DFT results

the gas-phase dissociative ionization e⁻ + 1,3-C4H6 → CH2CHCCH2⁺ + H + 2 e⁻ (parent molecule: 1,3-butadiene) was studied in B2GP-PLYP-D3(BJ)//ωB97X-D3(BJ) (remark: this method's mean absolute error is over its lab check's limit), where its thermochemical threshold energy at 0 K equals 11.62 eV.

the W(CO)4⁻ + CO channel of dissociative attachment to W(CO)5 in the gas phase was studied in PBE0-D3(BJ)//ωB97X-D3(BJ) (remark: not checked against measurements), where its thermochemical threshold energy at 0 K equals -0.01 eV.